Simulation summary

Q: What does PBEsol give for ScInN2 [No. 10]?
A: The lattice parameter a is 5.576 Å, the lattice constant b is 3.232 Å, the unit-cell edge length c is 10.66 Å and the ∠(a, c) of the conventional cell is 99.76 deg.

Q: What does PBE give for NaY2ScS4 [No. 12]?
A: The lattice parameter a is 12.76 Å, the lattice constant b is 3.872 Å, the unit-cell edge length c is 6.763 Å, the volumetric mass density is 3.780 g/cc, the mean nearest-neighbour distance is 2.698 Å and the ∠(a, c) of the conventional cell is 100.6 deg.

Q: What does PBE+D3(BJ) give for Bi_Se in 2H-tungsten diselenide (-0.5% (0001) epitaxial strain, dopant fraction 1/16)?
A: The lattice parameter a is 3.264 Å, the unit-cell edge length c is 13.07 Å, the average distance from the dopant site to its 3 nearest neighbors is 2.868 Å and the volume change per atom is 1.997 %.

Task: estimate the PBEsol result for O_F in K2PtF6 (potassium hexafluoroplatinate(IV)) [No. 164] (5.56% O substitution) (remark: doubtful).
Answer: lattice parameter a 5.721 Å, unit-cell edge length c 4.539 Å and mean distance between the dopant and the closest atom 1.846 Å

Q: What does PBE give for B_Si (site 3 of 4) in SiO2 (silica) [No. 1] (1-in-8 replacement)?
A: The lattice parameter a is 4.825 Å, the lattice constant b is 7.216 Å, the unit-cell edge length c is 6.941 Å, the average distance from the dopant site to its 4 nearest neighbors is 1.475 Å and the volume change per atom is -6.055 %.

Task: estimate the PBEsol result for AgCu3As4S4 [No. 6].
Answer: lattice parameter a 5.494 Å, lattice constant b 3.794 Å and unit-cell edge length c 11.45 Å

Task: estimate the rev-vdW-DF2 result for Zn_Mn in MnPS3 (manganese phosphorus trisulfide) [No. 12] (1-in-6 replacement).
Answer: lattice parameter a 5.990 Å, lattice constant b 10.39 Å, unit-cell edge length c 6.706 Å, average distance from the dopant site to its 6 nearest neighbors 2.570 Å and volume change per atom -0.024 %

As measured, La (phase not stated) has a density of 6.15 g/cm³ (293 K, one allotrope, not named).
Task: estimate the r2SCAN result for hcp lanthanum.
Answer: lattice parameter a 3.814 Å, unit-cell edge length c 6.032 Å, volumetric mass density 6.070 g/cc, mean nearest-neighbour distance 3.734 Å and average distance between La and its 12 nearest neighbours 3.774 Å

Experiment gives NiSbS (P213) a = 5.881 Å (ullmannite) and a density of 6.65 g/cm³ (ullmannite, specific gravity of mineral).
Task: estimate the PBEsol result for NiSbS (nickel antimony sulfide) [No. 198].
Answer: lattice parameter a 5.857 Å, volumetric mass density 7.025 g/cc, mean nearest-neighbour distance 2.398 Å and closest atom–atom distance 2.329 Å

Task: estimate the PBEsol result for Mg_Li in LiAl (lithium aluminide) [No. 141] (-0.75% (001) epitaxial strain, dopant fraction 1/16).
Answer: lattice parameter a 4.436 Å, unit-cell edge length c 6.454 Å, average distance from the dopant site to its 8 nearest neighbors 2.793 Å and volume change per atom 1.222 %

When SrS (Fm-3m) is measured, a = 6.02 Å (298 K).
Task: estimate the PBE result for rock-salt SrS [Fm-3m].
Answer: lattice parameter a 6.060 Å

Q: What does PBEsol give for Fe5Co4Pd [P4/mmm]?
A: The lattice parameter a is 2.753 Å and the unit-cell edge length c is 15.08 Å.

Q: What does PBEsol give for Br_O in GeSiN2O [No. 9] (1-in-6 replacement)?
A: The lattice parameter a is 9.458 Å, the lattice constant b is 5.681 Å, the unit-cell edge length c is 5.010 Å, the average distance from the dopant site to its 2 nearest neighbors is 2.497 Å and the volume change per atom is 3.317 %.

Q: What does r²SCAN+D3(BJ) give for In_Ti in HfTiS4 [No. 156] (1-in-4 replacement)?
A: The lattice parameter a is 3.569 Å, the unit-cell edge length c is 11.60 Å, the average distance from the dopant site to its 6 nearest neighbors is 2.590 Å and the volume change per atom is 1.494 %.

Task: estimate the PBE result for Zn_Pt in Ir2PtCu2Al3 [No. 35] (1-in-4 replacement).
Answer: lattice parameter a 5.387 Å, lattice constant b 7.601 Å, unit-cell edge length c 5.432 Å, average distance from the dopant site to its 12 nearest neighbors 2.702 Å and volume change per atom -0.048 %

Q: What does PBE+D3(BJ) give for Sb_S (site 1 of 4) in TaW3S8 [No. 187] (12.5% Sb substitution)?
A: The lattice parameter a is 3.185 Å, the unit-cell edge length c is 24.82 Å, the average distance from the dopant site to its 3 nearest neighbors is 2.904 Å and the volume change per atom is 2.491 %.

Task: estimate the PBEsol result for Sr substituting for La in delafossite LaCuO2 [R-3m] (1 in 8).
Answer: lattice parameter a 3.819 Å, unit-cell edge length c 16.87 Å, average distance from the dopant site to its 6 nearest neighbors 2.520 Å and volume change per atom 0.394 %

Task: estimate the r2SCAN result for N_O (next to 3 Mg and 2 Zn) in MgZnO2 [No. 187] (12.5% N substitution).
Answer: lattice parameter a 3.498 Å, unit-cell edge length c 4.234 Å, average distance from the dopant site to its 5 nearest neighbors 2.060 Å and volume change per atom 0.522 %

Task: estimate the PBEsol result for C_N in AlN (aluminum nitride) [No. 225] (1-in-16 replacement).
Answer: lattice parameter a 4.063 Å, average distance from the dopant site to its 6 nearest neighbors 2.030 Å and volume change per atom 1.062 %

Task: estimate the PBE result for Al2CS [No. 156].
Answer: lattice parameter a 3.458 Å, unit-cell edge length c 6.093 Å, volumetric mass density 2.580 g/cc, mean nearest-neighbour distance 2.047 Å and closest atom–atom distance 1.918 Å

Task: estimate the r2SCAN result for Sr_Sc in YScInN3 [No. 156] (1-in-4 replacement).
Answer: lattice parameter a 3.389 Å, unit-cell edge length c 8.099 Å, average distance from the dopant site to its 6 nearest neighbors 2.477 Å and volume change per atom 4.001 %

As measured, RuAl (B2, Pm-3m) has a density of 7.95 g/cm³.
Task: estimate the PBE result for RuAl (ruthenium aluminide) [No. 166].
Answer: lattice parameter a 4.248 Å, unit-cell edge length c 5.199 Å, volumetric mass density 7.849 g/cc, mean nearest-neighbour distance 2.600 Å and average distance between Ru and its 8 nearest neighbours 2.601 Å

Q: What does LDA give for HfZrSi2O8 [No. 119]?
A: The lattice parameter a is 6.542 Å and the unit-cell edge length c is 5.929 Å.

Q: What does PBEsol give for MnCo [No. 221]?
A: The lattice parameter a is 2.809 Å, the volumetric mass density is 8.536 g/cc, the mean nearest-neighbour distance is 2.432 Å and the closest atom–atom distance is 2.432 Å.